formula & functional & remark & nearest surface N distance from adsorbate Hf [Å] & minimum Hf-Hf bond length between adsorbate and surface [Å] & nearest surface Hf distance from adsorbate C [Å] & nearest surface Hf distance from adsorbate H [Å] & nearest surface Hf distance from adsorbate O [Å] & nearest surface Hf distance from adsorbate N [Å] \\
\hline
Hf(CH3OH)(MeCp)2(NH2) adsorbed on Hf/N-terminated HfN(100) & rev-vdW-DF2 & some starts fell apart, so it may be short-lived & 2.27 & 3.23 & 2.58 & 2.31 & 2.41 & 2.25 \\